Simulation summary

formula  symmetry  system  method  remark  magnetic moment [μB/atom]  experiment
isoferroplatinum (Pt₃Fe)  -  -  revPBE  not the ground state  1.10  Pt3Fe (disordered fcc, Fm-3m): saturation moment per atom 1 μB (disordered by cold working, low temperature)
Au₃Co₃Mn₂  P-4m2, no. 115  -  r2SCAN  -  1.64  -
NiBi2O4  P42/mbc  -  PBE+U  -  0.00  -
SnFe₂Si  P-6m2, no. 187  -  LDA  -  0.60  -
SnCoLa₂O₆  P4/mmm, no. 123  at a pressure of 9 GPa  vdW-DF-C09  doubtful  0.05  -
OsMn₂Sc₃Si₃  Amm2, no. 38  -  PBE  -  0.50  -
B2 FeCo  -  -  PBEsol  -  2.24  saturation moment per atom 2.35 μB (CuZn type, 0 K, ordered state)
Cu2Co3Pt  Cmmm  -  SCAN  -  1.02  -